- hexagonal Sn3Ni(0001) surface [P63/m, No. 176], film 7.9 angstroms in thickness: r2SCAN average distance from each atom to its closest neighbor 2.625 Å, extent of the slab's atomic coordinates along the surface normal 6.040 Å, smallest interatomic separation 2.555 Å
- tetragonal In4Pd(1 0 1) surface [P4/nbm, No. 125], film 8.5 angstroms in thickness: PBEsol average distance from each atom to its closest neighbor 2.723 Å, extent of the slab's atomic coordinates along the surface normal 7.122 Å, smallest interatomic separation 2.686 Å
- monoclinic ZrIn2F6(0 1 0) surface [C2/m, No. 12], film 7.7 angstroms in thickness: HSE06 average distance from each atom to its closest neighbor 2.084 Å, extent of the slab's atomic coordinates along the surface normal 6.314 Å, smallest interatomic separation 1.932 Å
- NiTi2, slab model of the (101) surface, thickness ≈ 14 Å, indexed as {310} in the underlying cubic cell, Nb substituted for the outermost Ti: PBEsol average distance from each atom to its closest neighbor 2.567 Å, distance between the outermost atomic planes 13.11 Å, dNN between a substituted site and the rest of the film 2.602 Å
- tetragonal In4PdY5(1 0 1) surface [P4/mmm, No. 123], film 6.9 angstroms in thickness: r2SCAN average distance from each atom to its closest neighbor 3.062 Å, extent of the slab's atomic coordinates along the surface normal 6.157 Å, smallest interatomic separation 2.723 Å
- orthorhombic CuNi2Ti(0 0 1) surface [Pmmn, No. 59], film 8.7 angstroms in thickness: r2SCAN average distance from each atom to its closest neighbor 2.451 Å, extent of the slab's atomic coordinates along the surface normal 6.973 Å, smallest interatomic separation 2.441 Å
- triclinic Cu2Ag7(1 0 0) surface [P-1, No. 2], film 14.4 angstroms in thickness: PBEsol average distance from each atom to its closest neighbor 2.676 Å, extent of the slab's atomic coordinates along the surface normal 13.69 Å, smallest interatomic separation 2.596 Å
- tetragonal Fe2RuZr3(1 0 1) surface [P4/mmm, No. 123], film 12.0 angstroms in thickness: PBEsol average distance from each atom to its closest neighbor 2.619 Å, extent of the slab's atomic coordinates along the surface normal 10.83 Å, smallest interatomic separation 2.465 Å